According to r2SCAN ΔSCF on r2SCAN+rVV10 geometries, a C atom (bonded to O and Co; C-O 1.17 Å, C-Co 1.72 Å) of intact adsorbed dicobalt hexacarbonyl tert-butylacetylene on fluorinated monoclinic HfO2(-111), with 18.3 F per nm² (coverage 0.76 per nm²) (remark: not checked against measurements; the surface is metastable, as it has a lower form; a bond of the surface opens) has an initial-state part of the C 1s shift (relative to C bonded to O and Co in gaseous CCTBA) of 1.39 eV.
At the CCSD(T) with measured sublimation enthalpies and rev-vdW-DF2's formation energy of the solid level, the reaction Ti(N(CH3)2)3Cp(g) + 2 H2(g) + 2 SiH4(g) → TiSi2(s) + 3 HCN(g) + 8 CH4(g) shows a reaction enthalpy at 298 K of -2.78 eV.
At the DFT (PBEsol) level, a kink in the step along [1-11] on the (110) surface of NiAl (Pm-3m) (unreconstructed, from the vicinal (6 5 -2) surface with kinks 8.3 Å apart and terraces 7.7 Å wide, the sort of kink that has 0.5 more Al atoms than the crystal and its terraces would have) (remark: not checked against measurements; not converged with the slab's thickness or the k-mesh; negative in at least one functional, perhaps from numerical error or the kinks' interaction; depends on the convention for the step's length, here its perpendicular projection) shows a kink formation energy at chemical potentials midway between the pure elements' limits of -13 meV.
According to r2SCAN molecular dynamics, the antimony recoil atom in Sb2Te3 (Bi2Te3-type, 6 Te nearest neighbours, 140 atoms, 0 K, lattice fixed at r2SCAN+rVV10, PKA launched about 3° off [11-20], 43° away from a bonded neighbour, passing 0.2 Å from the Sb atom lying 4.3 Å ahead, one run with an 7.57 eV PKA) (remark: an atom ends near the limit at which its site counts as vacant) has a residual Sb vacancy count of 1 and a residual Te vacancy count of 0.00.
According to PBE0-D3(BJ)//ωB97X-D3(BJ), the gas-phase ion-pair formation e⁻ + SeCl(NHtBu) → Se(NHtBu)⁺ + Cl⁻ + e⁻ (remark: not checked against measurements) has a thermodynamic energy threshold E_thr at 0 K of 6.85 eV.
At the harmonic transition-state theory on optB88-vdW//rev-vdW-DF2 level, loss of one F atom from adsorbed AlHF to the surface, forming AlH* and F*, on Al-terminated Ni2Al3(10-11) (remark: the same calculation in rev-vdW-DF2 missed its lab check on barriers) shows a decadic logarithm of the forward rate coefficient in s⁻¹ at 200 °C of 9.8, a decadic logarithm of the forward rate coefficient in s⁻¹ at 300 °C of 10.3, a decadic logarithm of the forward rate coefficient in s⁻¹ at 400 °C of 10.6 and a log10 of the site-normalized backward rate constant in s⁻¹ at unit coverages, 300 °C of 8.5.
According to PBEsol on r2SCAN+rVV10 geometries, a Pca2_1 Hf0.5Zr0.5O2 (001) slab in vacuum (6 cation layers) (P ∥ c, Hf/Zr layer-ordered, 1×2 supercell, passivated by 2 OH⁻ on the +P face and 2 H⁺ on the −P face, 2 Ga_Hf + 1 V_O per 53 Å², dopants in the top cation layer of the +P face) (remark: not checked against measurements) has a dopant solution energy per Ga atom, β-Ga2O3 consumed and monoclinic HfO2 released of 0.073 eV per Ga.
At the RPBE//rev-vdW-DF2 level, the surface reaction AlI3(ads) → AlI2(ads) + I(ads) on Al/Co-terminated CoAl(110) initially covered with PF3 at 3.3 per nm² (slab cell with a surface area of 0.91 nm²) (remark: an adsorbed state may be short-lived; the layer rearranges into a higher form than its reference, and a lower one may exist) shows an intrinsic activation energy of the surface step, from the adsorbed reactant of 0.59 eV.
According to ωB97M-V//ωB97X-D3(BJ), gaseous SnMe3(NiPr2) (name: (diisopropylamido)trimethyltin) (remark: the ion is at best metastable) has a Sn 5p contribution to the orbital occupied by the extra electron at the optimized anion geometry of 32 %, a Sn 5s contribution to the orbital occupied by the extra electron at the optimized anion geometry of 18 %, a N 2p contribution to the orbital occupied by the extra electron at the optimized anion geometry of 16 %, a C 2p contribution to the orbital occupied by the extra electron at the optimized anion geometry of 15 %, a H 1s contribution to the orbital occupied by the extra electron at the optimized anion geometry of 5 % and a C 2s contribution to the orbital occupied by the extra electron at the optimized anion geometry of 5 %.
According to r2SCAN+rVV10, polar orthorhombic (Pca21) Hf0.5Zr0.5O2 with Ba on 6.25% of the cation sites and compensating vacancies on 3.12% of the O sites ((111) film at +2% biaxial strain, one quasi-random Hf15Zr15Ba2O62 cell, uniform polarization reversal with oxygen crossing the cation planes, through Pbcm) (remark: the polar phase is strongly distorted) has an average relative displacement of anions and cations on polarization reversal of 0.772 Å and an effective charge per anion over the polarisation reversal path of -2.03 e.
At the PBEsol on HSE06 geometries level, the (Co(i)–In(Si)) defect complex in diamond cubic Si (#227) (q = 0, S = 1, approx. C3v) shows a total spin population on the Co atoms of 1.29 electrons, a total spin population on the In atoms of 0.10 electrons and a total spin population on the Si atoms of 0.61 electrons.
At the r2SCAN on HSE06 geometries level, the Au(Ti) defect in antiferrodistortive O3SrTi (charge 0, spin 1/2, about C1 symmetry, nucleus: O with 1 Ti at 1.95 Å, 1 Au at 1.99 Å and 3 Sr at 2.63 to 2.81 Å, 1.99 Å from the atom with the most spin) (remark: this charge is never the stable one; some of the distortion may be the host's own) shows a ¹⁷O quadrupole coupling constant of -7.88 MHz and a Voronoi spin population of the atom of 0.024 electrons.
According to DFT (r2SCAN), an O atom (bonded to 2 In and 2 Zn; 3.54 Å from the defect) at an O vacancy holding one H (charge +1; as H on metal; the missing O was bonded to 1 In, 2 Ga and 1 Zn; nearest metals Ga at 1.9 Å, In at 2.4 Å, Zn at 2.5 Å, Ga at 2.6 Å and Ga at 3.5 Å) in amorphous In-Ga-Zn oxide (In:Ga:Zn = 3:2:1) (remark: such values missed their lab check; a learned potential made the glass) has a nuclear quadrupole coupling constant C_Q of ¹⁷O of 3.14 MHz and an EFG tensor asymmetry of 0.69.
According to rev-vdW-DF2, SiH2CH3 adsorbed on the Pt (111) facet has a shortest Si-Pt distance (adsorbate Si, surface Pt) of 2.35 Å, an intra-adsorbate C–H bond length of 1.10 Å, an intra-adsorbate C–Si bond length of 1.88 Å and an intra-adsorbate Si–H bond length of 1.50 Å.
According to r2SCAN+rVV10, the band of the skeletal bend at N bonded to two C and two Ir (mixed with the rock of CH3 bonded to N; the higher in wavenumber of 2 such; one mode per cell) at the reacting site after the step SiMe3* → SiMe2* + Me* (earlier: SiMe3(NMe2) dissociates at its bond to NMe2) on bare Ir(111) (1.0 nm² cell) (remark: such values missed their lab check in r2SCAN+rVV10; the product may have lower forms) has a ν̃_harm of 534 cm⁻¹ and a harmonic wavenumber ν̃ of the deuterated analogue (D instead of H) of 452 cm⁻¹.
According to LAK on r2SCAN geometries, an O atom (bonded to 4 In; 2.80 Å from the defect) at an O vacancy (charge +2; the missing O was bonded to 3 In; nearest metals In at 2.0 Å, In at 2.1 Å, In at 2.2 Å, In at 3.4 Å and In at 3.6 Å) in amorphous In2O3 (remark: such values missed their lab check; a learned potential made the glass) has a nuclear quadrupole coupling constant C_Q of ¹⁷O of 1.03 MHz.
According to hybrid DFT (HSE06), O vacancy with added F near the amorphous La2O3/amorphous SiO2 interface (a-La2O3 side of interface 1, d = 6.1 Å) (remark: one site in one model; a metastable level; includes a wider rearrangement of the stack; this method missed its lab check) has an E(+2/+1) − EV, with EV of amorphous La2O3 of 0.88 eV.
According to DFT (r2SCAN), a Ga atom (bonded to 4 O; 3.50 Å from the defect) at an O vacancy (charge +2; the missing O was bonded to 1 Ga and 2 Zn; nearest metals Zn at 2.2 Å, Ga at 2.7 Å, Zn at 2.8 Å, Zn at 3.0 Å and Ga at 3.5 Å) in a-InGaZnO4 cooled at a rate of 3 × 10¹² K/s (remark: such values missed their lab check; a learned potential made the glass; includes a lasting rearrangement of the glass) has a C_Q(⁷¹Ga) of 18.0 MHz and an EFG tensor asymmetry of 0.34.
At the BEEF-vdW on rev-vdW-DF2 geometries level, an ordered monolayer of the amine C4H11N (R-NH2 → RNH2*, R = butyl) on bare hexagonal La2O3(0001) (remark: this kind of calculation missed its lab check) shows a grafting density σ with minimum energy per molecule (σ = 2.99, 3.74 or 4.99) of 2.99 molecules/nm².
According to r2SCAN ΔSCF on r2SCAN+rVV10 geometries, a surface N atom (bonded to H and 3 Ti, and to In of the adsorbate; 0.1 Å above the adsorbate-free surface's top heavy atom) beside the adsorbed product of the step N-H* + InMe3 → N-InMe2* + CH4 on TiN(111), with a full layer of NH in the places of the next N (coverage 1.08 per nm²) (remark: its lab check passed, but had no case like this; an idealized termination; the product may have lower forms) has a N 1s binding energy (referenced to the Fermi level, calibrated to one measured line) of 397.05 eV, a XPS chemical shift of N 1s from the substrate component of -0.17 eV, a N 1s CLS in the initial-state approximation, relative to the substrate peak of -0.64 eV and a N 1s core-level shift from the substrate line (final-state part only) of 0.47 eV.
According to hybrid DFT (HSE06), the (F(i)–Mg(Si)) defect complex in 4H-CSi (minimum-energy configuration at every charge state) (remark: not checked against measurements) has a hydrostatic strain-induced shift in formation energy for charge state q = 0 at ΔV/V = -1.5% of 336 meV, a hydrostatic strain-induced shift in formation energy for charge state q = 0 at ΔV/V = +1.5% of -330 meV, a strain-induced shift in formation energy under -2% in-plane biaxial strain on (001), charge state q = 0 of 637 meV, a strain-induced shift in formation energy under +2% in-plane biaxial strain on (001), charge state q = 0 of -666 meV, a ΔE_form (-1% strain, uniaxial stress ∥ [100], q = 0, most stable orientation) of 111 meV and a ΔE_form (+1% strain, uniaxial stress ∥ [100], q = 0, most stable orientation) of -154 meV.
At the r2SCAN+rVV10 level, Sr adatom on free-standing 1L 1H-MoTe2 with one top-face Te atom exchanged for O (at the energy maximum along the penetration reaction coordinate) shows an atom height above the monolayer mid-plane of -3.70 Å, a net Bader charge of Sr of 1.46 e, a m_Hirshfeld(Sr) of 0.00 μ_B, a net spin magnetization of 0.0 μ_B, a shortest Sr–Te interatomic distance of 2.92 Å and a deformation energy, E_def, of the 2D sheet of 4.88 eV.
According to optB86b-vdW on r2SCAN geometries, vacancy-mediated migration of Bi in HfN (#225) (substitutional on the Hf site, paired with V_Hf) (remark: not checked against measurements; activation energies built on it missed their lab check) has an activation energy for migration in three dimensions of 4.64 eV and a peak energy of the highest impurity–vacancy exchange step, measured from the most strongly bound impurity–vacancy pair of 1.95 eV.
According to ωB97M-V//ωB97X-D3(BJ), the gas-phase dissociation VPhCl3⁺ → VPhCl2 + Cl⁺ (remark: not checked against measurements) has a D(0 K) of 7.64 eV.
According to rev-vdW-DF2 with HSE06 band edges, the Si(Al) defect in Al8As7Sb (#216) (ordered alloy, 16e site, 3As+1Sb neighbours, mean bond 2.49 Å, μi set to the pure elemental phases) (remark: not checked against measurements) has a formation energy for EF in the middle of the band gap of 0.97 eV and a defect charge state q (EF at midgap) of 1 e.
At the DFT (r2SCAN) level, antipolar orthorhombic Hf0.5Zr0.5O2 (space group Pbca) in which aluminum substitutes for 6.25% of the cations and chlorine for 3.12% of the anions (fully relaxed, single Hf15Zr15Al2O62Cl2 SQS) (remark: not checked against measurements) shows a min(apc, bpc, cpc) of 5.024 Å, an intermediate edge length of the pseudocubic cell of 5.100 Å and a length of the longest pseudocubic cell edge of 5.274 Å.
At the transition-state theory on r2SCAN+rVV10 level, the reaction Ge-Se + HCl → Ge-Cl + H-Se of one molecule with one Ge-Se bond in amorphous GeSe2 (at one 2.38 Å bond picked as typical, with the attacked Ge bonded to 4 Se, and the leaving Se to 2 Ge at an angle of 80° to the bond) (remark: not checked against measurements; a learned potential made the glass; the highest of 2 saddles; no tunnelling or back reaction) shows a log10 of the attempt frequency in s⁻¹ at 25 °C, including the zero-point energy factor of 12.4, a base-10 logarithm of the unimolecular rate constant in s⁻¹ for reaction of the pre-reactive complex at 400 °C of 3.0, a log10 of the reaction rate per bond in s⁻¹ at 400 °C, in equilibrium with the gas at 1 bar of -0.4, a log10 of the attempt frequency in s⁻¹ at 400 °C, including the zero-point energy factor of 12.0, a base-10 logarithm of the unimolecular rate constant in s⁻¹ for reaction of the pre-reactive complex at 900 °C of 6.7 and a log10 of the reaction rate per bond in s⁻¹ at 900 °C, in equilibrium with the gas at 1 bar of 2.3.
According to DFT (r2SCAN), Cl on S's site next to N on S's site in 2H-MoS2 (P63/mmc) (2H polytype, at the measured lattice, charge 0, C3v symmetry, local vibrational mode: the highest of 3, 2-fold degenerate) has a KE(defect N)/KE(mode) of 0.92, a fraction of the mode's kinetic energy on a Mo atom 1.99 Å from the defect's N atom (largest fraction among 3 such atoms) of 0.02, a squared amplitude of the normalized mass-weighted eigenvector on a Mo atom 1.99 Å from the defect N, 2nd largest of 3 such values of 0.02 and a fraction of the mode's kinetic energy on a Mo atom 1.99 Å from the defect's N atom (3rd largest fraction among 3 such atoms) of 0.02.
At the RPBE ΔSCF on r2SCAN+rVV10 geometries level, a C atom (bonded to H and 2 C, and to Si of the surface; one of 2 alike) of intact adsorbed CpH on bare, unpassivated NiSi(010) (space group No. 62, Pnma setting, b shortest) (θ = 0.89 nm⁻²) (remark: its lab check passed, but had no case like this; the thin slab distorts; the surface is metastable, as it has a lower form) shows a C 1s binding energy (referenced to the Fermi level, calibrated to one measured line) of 284.04 eV.
At the RPBE level, GB diffusion of Zn in bcc Mo (along the Σ5(210)[001] STGB) (remark: the same calculation in r2SCAN missed its lab check; may depend on the cell's width) shows an Em(Zn_Mo–V_Mo) along [1-20] of 2.51 eV, a migration energy of the Zn interstitial or interstitialcy along [001] of 1.05 eV and a migration energy of the Zn interstitial or interstitialcy along [1-20] of 2.04 eV.
At the hybrid DFT (HSE06) level, the Pd(Cd) defect in zinc-blende CdTe (spin magnetic moments of 3 and 2 μB in charge states +1 and 0, respectively) shows a transition level ε(+1/0) measured from the VBM of 0.15 eV and a transition level ε(+1/0) measured down from the CBM of 1.36 eV.
According to r2SCAN+rVV10, an ordinary Si–O bond near the interface between the SiO2 film and the Ge(001) surface (1.8 Å into the amorphous SiO2 from interface 1, total charge 0, reaction: Si-O + H2 → Si-H + H-O) (remark: one path at one site in one model; may include a change elsewhere in the stack; not checked against measurements) has an initial-state energy relative to the isolated neutral site and gas-phase H2 of -0.15 eV, a transition-state energy relative to the isolated neutral site and gas-phase H2 of 2.28 eV and a final-state energy relative to the isolated neutral site and gas-phase H2 of 1.09 eV.